formula; space group; method; remark; directional harmonic mean hole mass ⟨1/m_h*⟩⁻¹ [m_0]
monoclinic Ba₂SrLa₃N₃O₃; Cm; vdW-DF2; doubtful; 1.426